Simulation summary

Ag2InSnS4 (space group Pmn21) by r2SCAN+rVV10 -> average QTAIM atomic volume of Ag 22.4 Å^3, average QTAIM atomic volume of In 19.4 Å^3, average QTAIM atomic volume of Sn 22.3 Å^3, average QTAIM atomic volume of S 27.6 Å^3
cubic HfRh₂Cu (space group Fm3̄m) by DFT (r2SCAN) -> C_abs/V of a small sphere in water (400–700 nm) 14 μm²/μm³, C_abs/V of a small sphere in water (700–1350 nm) 4.2 μm²/μm³
Ti2VSi2 (space group P4/mbm) by DFT (r2SCAN) -> PDOS(E_F) of titanium 3d orbitals per eV per atom of Ti 0.55, PDOS(E_F) of vanadium 3d orbitals per eV per atom of V 0.70, PDOS(E_F) of silicon 3p orbitals per eV per atom of Si 0.053
monoclinic Zr₃Ru₂Si₄ (space group C2/m) by DFT (r2SCAN) -> C_abs/V of a small sphere in water (400–700 nm) 13 μm²/μm³, C_abs/V of a small sphere in water (700–1350 nm) 5.1 μm²/μm³